{"compound": "an As vacancy near the interface of pseudomorphic Al0.25Ga0.75As on GaAs(001)", "system": "7.8 Å into the Al0.25Ga0.75As from interface 2, at a site bonded to 1 Al + 3 Ga", "method": "HISS", "remark": "one site in one model; not converged with the cell's size; the same calculation in HSE06 missed its lab check", "effective correlation energy U (negative for negative-U behavior), charge state -1 [eV]": 0.43, "effective correlation energy U (negative for negative-U behavior), charge state -2 [eV]": -0.06}
{"compound": "La_Si defect near the polar-face SiO2/4H-SiC interface", "system": "in 4H-SiC, 0.9 Å from C-face SiO2/4H-SiC(000-1) interface 2, site coordinated by 4 C", "method": "r²SCAN", "remark": "one site in one model; includes a wider rearrangement of the stack; not converged with the cell's size", "effective correlation energy U (negative for negative-U behavior), charge state -1 [eV]": 1.27}
{"compound": "missing oxygen atom near the interface of o-HfO2(100) on a-Al2O3", "system": "site in the amorphous Al2O3 film, 3.9 Å off interface 2, CN = 3 (Al)", "method": "TASK", "remark": "one site in one model; a nearby site is lower; a lower state of another sort isn't counted; includes a wider rearrangement of the stack; not converged with the cell's size; a lower structure may be missing; the same calculation in HSE06 missed its lab check", "effective correlation energy U (negative for negative-U behavior), charge state +1 [eV]": -1.40}
{"compound": "near-interface H interstitial in the m-ZrO2(001)/a-SiO2 stack", "system": "within amorphous SiO2, 0.7 Å off interface 1, attached to 1 O in charge state q = +1, to 1 Si in charge state q = -1", "method": "r²SCAN", "remark": "one site in one model; its depth differs with its charge; the same calculation in HSE06 missed its lab check", "effective correlation energy U (negative for negative-U behavior), charge state 0 [eV]": -3.86}
{"compound": "an Al vacancy near the interface of Si3N4 on the polar faces of Al0.25Ga0.75N", "system": "3.2 Å into the Al0.25Ga0.75N from interface 1, the metal face, (0001), of Al0.25Ga0.75N against Si3N4, at a site bonded to 4 N", "method": "r²SCAN", "remark": "one site in one model; the defect moves or rebonds away from this site; the same calculation in HSE06 missed its lab check", "effective correlation energy U (negative for negative-U behavior), charge state -1 [eV]": 0.39}
{"compound": "Ti_i near the SiO2/Si(001) interface in model 2", "system": "1.0 Å into the Si from interface 1, bonded to 3 O + 1 Si at charge +2, bonded to 3 O + 1 Si at charge -1", "method": "TASK", "remark": "one site in one model", "effective correlation energy U (negative for negative-U behavior), charge state 0 [eV]": 0.64}
{"compound": "N on O's site near the interface of amorphous Al2O3 on amorphous InGaZn4O7", "system": "6.4 Å into the amorphous InGaZn4O7 from interface 1, at a site bonded to 1 Ga + 1 In + 2 Zn", "method": "r²SCAN", "remark": "one site in one model; a nearby site is lower; a lower state of another sort isn't counted; includes a wider rearrangement of the stack; not converged with the cell's size; the same calculation in HSE06 missed its lab check", "effective correlation energy U (negative for negative-U behavior), charge state +4 [eV]": -0.58}
{"compound": "interstitial O near the interface of amorphous HfO2 on amorphous InGa3Zn2O8", "system": "0.0 Å into the amorphous HfO2 from interface 2, bonded to 2 O at charge +2, bonded to 2 Hf + 1 In + 1 Zn at charge -2", "method": "HISS", "remark": "one site in one model; the defect moves or rebonds away from this site; its depth differs with its charge; the same calculation in HSE06 missed its lab check", "effective correlation energy U (negative for negative-U behavior), charge state +1 [eV]": 0.75}
{"compound": "Al-site Zn near the a-Al2O3/a-InGa3Zn2O8 interface", "system": "site in the amorphous Al2O3 film, 0.2 Å off interface 2, CN = 4 (O)", "method": "r²SCAN", "remark": "one site in one model; involves a charge at which the stack's own anions bond to each other; the same calculation in HSE06 missed its lab check", "effective correlation energy U (negative for negative-U behavior), charge state 0 [eV]": 0.29}
{"compound": "an O vacancy near the interface of HfO2/SiO2 on Si(110)", "system": "1.2 Å into the amorphous SiO2 from interface 1, the upper (110) face of Si against SiO2, at a site bonded to 2 Si", "method": "HSE06", "remark": "one site in one model; the defect moves or rebonds away from this site; not converged with the cell's size; this method missed its lab check", "effective correlation energy U (negative for negative-U behavior), charge state +1 [eV]": -1.26, "effective correlation energy U (negative for negative-U behavior), charge state 0 [eV]": 2.66}
{"compound": "interstitial H near the interface of Al2O3 on 4H-SiC(0001)", "system": "5.1 Å into the 4H-SiC from interface 2, the C face, (000-1), of 4H-SiC against Al2O3, bonded to 1 C + 1 Si at charge +1, bonded to 3 Si at charge -1", "method": "r²SCAN", "remark": "one site in one model; the same calculation in HSE06 missed its lab check", "effective correlation energy U (negative for negative-U behavior), charge state 0 [eV]": -0.82}
{"compound": "gallium vacancy in the vicinity of the interface between a pseudomorphic Al0.5Ga0.5N layer and GaN(0001)", "system": "interface 2: N-polar GaN(000-1) against Al0.5Ga0.5N, site 1.6 Å into GaN with 4 N neighbours", "method": "r²SCAN", "remark": "one site in one model; a broken-symmetry spin state; the same calculation in HSE06 missed its lab check", "effective correlation energy U (negative for negative-U behavior), charge state 0 [eV]": 0.87}